First-principles data

(100)-oriented SrAg3Ga surface (I4mm), film 9.4 angstroms in thickness by DFT (r2SCAN) -> specific surface energy 0.79 J m-2
CaY2Al9 (R-3m) by DFT (LDA) -> near-Fermi-level density of states (DOS, window half-width ≈ 0.4 eV) 0.464 states/eV per atom
FeNi5 (P4/mmm) by PET-OMat-S (machine-learned potential) -> bulk modulus 184 GPa
BaZn3Ga (I4mm) by DFT (r2SCAN) -> a 4.516 Å, unit cell dimension c 10.74 Å
MgPdNiO4 (Imma), Pt_Pd defect, site fraction 1/4 by DFT (r2SCAN) -> near-Fermi-level density of states (DOS, window half-width ≈ 0.4 eV) 0.182 states/eV per atom, DOS spin polarization near EF 31.27 %, M_tot per cell 7.868 μB, maximum local spin moment 1.655 μB
CaAuP (P63/mmc), Sn_P defect, site fraction 1/8 by MS2 -> theoretical ε(lowest unoccupied) − ε(highest occupied) 0.000 eV
(110)-oriented VRh2Ga surface (P4/mmm), film 3.9 angstroms in thickness by DFT-PBEsol -> near-Fermi-level density of states (DOS, window half-width ≈ 0.2 eV) 1.142 states/eV per atom
In2AlP3 (Pm), Zn_Al defect (site 2 of 2), site fraction 1/4 by DFT (r2SCAN) -> substitution energy 1.56 eV